W4GeSi5 (Pmma), (001) surface by DFT-r2SCAN → specific surface energy 1.85 J/m²
monoclinic As2Se2S(101) surface (C2/m, monoclinic) by r2SCAN+D4 → specific surface energy 0.22 J/m²
half-Heusler MnCoSb(331) surface by DFT-r2SCAN → specific surface energy 1.44 J/m²
SmPt4B (P6/mmm), (10-11) surface by DFT-r2SCAN → specific surface energy 1.61 J/m²
rhombohedral (CO2)(TeF6) (R-3, rhombohedral), (01-12) surface by r2SCAN+rVV10 → specific surface energy 0.10 J/m²
monoclinic La4IrO7 (lanthanum iridium oxide) (C2/m, monoclinic), (111) surface by DFT-r2SCAN → specific surface energy 0.88 J/m²
tetragonal Mg2SnO4 (magnesium tin oxide) (P4122, tetragonal), (103) surface by r2SCAN+rVV10 (remark: may be polar) → specific surface energy 1.90 J/m²
rhombohedral Ni3MnO6 (nickel manganese oxide) (R3, rhombohedral), (10-17) surface by DFT-r2SCAN → specific surface energy 1.39 J/m²
Ga2GeS (I-42d), (103) surface by DFT-r2SCAN → specific surface energy 0.77 J/m²
orthorhombic CuIrTe2 (copper iridium telluride) (Pnnm, orthorhombic), (120) surface by r2SCAN+rVV10 → specific surface energy 0.61 J/m²
cubic Sr8Al12AsO24I(111) surface (P-43m, cubic) by DFT-r2SCAN (remark: may be polar) → specific surface energy 1.27 J/m²
monoclinic Cd6Te5S(33-1) surface (Cm, monoclinic) by r2SCAN+rVV10 → specific surface energy 0.39 J/m²